- the reaction CH3CH2I* → CH3CHI* + H* on Mo(110) precovered with 1.7 PhEt per nm², 1.75 nm² cell, PhEt: ethylbenzene: RPBE//rev-vdW-DF2 (remark: not checked against measurements; an adsorbed state may be short-lived; the search may have missed a lower arrangement of the layer) reaction energy (each species adsorbed separately) 2.11 eV
- the reaction HCOOH* → HCO* + OH* on Ir(111) precovered with 1.2 (EtCp) per nm², 1.61 nm² cell: rev-vdW-DF2 (remark: not checked against measurements) reaction energy (each species adsorbed separately) 0.00 eV
- SiClI2(ads) → SiI2(ads) + Cl(ads) on Ti5Si3(0001) with mixed Si/Ti termination: optB88-vdW//rev-vdW-DF2 (remark: not checked against measurements; the program warned about an electronic state) reaction energy (each species adsorbed separately) -1.47 eV
- GaF3(01-12) slab at its fivefold-coordinated site, ligand transfer F* + HCl → Cl* + HF, which hands Cl to a top Ga atom (originally bonded to 5 F), periodic surface cell, 2.01 nm² in area: r2SCAN+rVV10 (remark: not checked against measurements; the ligand ends on another atom) reaction energy (from the most strongly bound state found to the separated products) 1.47 eV
- the reaction Si3H8* → SiH3SiH2* + SiH3* on Co/Si-terminated CoSi(100) precovered with 8.5 Cl per nm², 1.17 nm² cell: rev-vdW-DF2 (remark: not checked against measurements; the surface itself rearranges; it may split as it lands; the layer rearranges into a higher form than its reference, and a lower one may exist) reaction energy (each species adsorbed separately) 0.76 eV
- RhCl2* → RhCl* + Cl* on Rh(100): rev-vdW-DF2 (remark: this method puts whole depositions too far uphill) reaction energy (each species adsorbed separately) -0.19 eV
- bare Ti(0001), reaction WF6 → WF5* + F* (dissociative adsorption), 1.19 nm² cell: r2SCAN+rVV10 (remark: not checked against measurements; other bonds change too; r2SCAN+rVV10's magnetism here may be an artefact) reaction energy (from the separated reactants to the product) -8.80 eV
- (111)-oriented germanium in which every top surface atom carries one H atom, etch step (*Ge)3GeF + HF(g) + NH3(g) → (*Ge)2GeF2 + *GeH + NH3(g) (HF breaking the Ge-Ge back bond, with NH3 as the proton's relay), simulation box with 1.25 nm² in-plane area: RPBE//r2SCAN+rVV10 (remark: not checked against measurements) reaction energy (from the separated reactants to the separated products) 0.73 eV
- Si(100)-(2×1):Cl with one Cl per dimer atom, etch step (*Si)2SnCl2 + Cl2(g) → (*Si)SnCl3 + *SiCl (Cl2 breaking the Sn-Si back bond; once the site has reacted with 1 Cl2; Sn in place of the reacting Si atom), simulation box with 1.18 nm² in-plane area: HSE06-D3(BJ)//r2SCAN+rVV10 (remark: not checked against measurements; includes the strain of a crowded layer; other bonds change too) reaction energy (from the separated reactants to the product) -2.63 eV
- the reaction dmap* → CH3N(CH3)CH2C(CH3)O* + H* on Al/Ni-terminated NiAl(110) precovered with 2.4 dmap per nm², 1.64 nm² cell, dmap: 1-dimethylamino-2-propoxide: optB88-vdW//rev-vdW-DF2 (remark: not checked against measurements; the layer rearranges into a higher form than its reference, and a lower one may exist; the layer rearranges into a lower form than its reference; the layer has a lower arrangement that the search missed) reaction energy (each species adsorbed separately) 0.58 eV
- the reaction ZrCp2Cl2* → ZrCp2Cl* + Cl* on Si-terminated ZrSi2(021) (axes c < a < b): optB88-vdW//rev-vdW-DF2 (remark: this method puts whole depositions too far uphill) reaction energy (each species adsorbed separately) -0.28 eV
- Al(CH3CH(CH2)CH3)3(ads) + CuCl(ads) → Al(CH3CH(CH2)CH3)3Cl(ads) + Cu(ads) on θ-CuAl2(101) with mixed Al/Cu termination: rev-vdW-DF2 (remark: this method puts whole depositions too far uphill) reaction energy (each species adsorbed separately) 0.05 eV